Simulation summary

Crystal, Symmetry, Functional, Volume per atom [Å³/atom]
ZrMg, R-3m, PET-OMat-S (machine-learned potential), 22.6